RbNa7Co2O6 (space group C2/m) / r2SCAN and HSE06 / optical permittivity ε_opt: 2.96 / ionic contribution to the dielectric constant: 6.61 / refractive index (RI): 1.72 / optical birefringence: 0.050 / electronic zero-frequency reflectivity R(0): 0.070 / electronic part of the polarisability (αel): 23.4 Å³ per formula unit
orthorhombic Sr3AlAs3 (space group Cmce) / r2SCAN and r2SCAN+rVV10 / optical permittivity ε_opt: 7.72 / ionic contribution to the dielectric constant: 7.83 / refractive index (RI): 2.78 / optical birefringence: 0.112 / electronic zero-frequency reflectivity R(0): 0.222 / electronic part of the polarisability (αel): 32.9 Å³ per formula unit